Simulation summary

Calculations on the reaction SiH2(g) + H* → SiH3* (insertion in a surface bond) at a surface Si atom on hydrogen-terminated Si(110) surface (in-plane supercell area 1.25 nm²) with r²SCAN+rVV10 (remark: not checked against measurements; a structure isn't fully relaxed) yield a binding energy before reaction (negative if bound) of -1.18 eV and a ΔE_rxn from the separated reactants to the product of -2.89 eV.
With r²SCAN+rVV10, we obtain for the reaction O-H* + B2H6 → O-B2H5* + H2 (first ligand exchange) on hydroxylated (101) surface of α-cristobalite SiO₂, 4.9 OH nm⁻², all single silanols (in-plane supercell area 1.63 nm²) (remark: not checked against measurements) a binding energy before reaction (negative if bound) of -0.28 eV and an energy of the separated products relative to the separated reactants, at the best site found of -0.86 eV.